Simulation summary

crystal & case & method & remark & result \\
\hline
low-density amorphous InGaZnO₄ (4.75 g/cm³) & O atom (bonded to 1 In and 2 Zn at 1.92 to 2.05 Å), quenched structure 6, no defects & HSE06 on r²SCAN geometries & such values missed their lab check; a learned potential made the glass & NQCC C_Q for ¹⁷O 5.66 MHz \\
wurtzite Al0.67Sc0.33N with Ca on 4.17% of the cation sites and Ti on 4.17% of the cation sites & stress-free, one quasi-random Al28Sc16Ti2Ca2N48 cell, single domain & r²SCAN+rVV10 & not checked against measurements & elastic stiffness coefficient c11 (Voigt notation) 288 GPa; elastic stiffness coefficient c12 (Voigt notation) 150 GPa; elastic stiffness coefficient c13 (Voigt notation) 133 GPa; elastic stiffness coefficient c33 (Voigt notation) 191 GPa; elastic stiffness coefficient c44 (Voigt notation) 97 GPa \\